With r²SCAN+rVV10, we obtain for cubic Tl₄BrCl₃ (Im-3m, No. 229) a density of 7.39 g/cc, an energy above the lowest-energy combination of other phases of 6 meV per atom and an E_coh per atom of 3.00 eV per atom. With r²SCAN+U, we obtain for monoclinic CoMo₄O₆(OH)₂ (C2, No. 5) a density of 5.57 g/cc.